Computed values

Crystal, Symmetry, System, Theory, Remark, Result
chalcopyrite GaCuSe2, -, "(110) face, film thickness 7.8 Å", PBE, doubtful: it includes the strain energy of another functional's geometry, surface energy γ 0.3 J m-2
rhombohedral Mn3Cd2Te5, "R3m, rhombohedral", "(11-20) face, film thickness 6.8 Å", PBE, not the ground state, maximum local spin moment 4.554 μ_B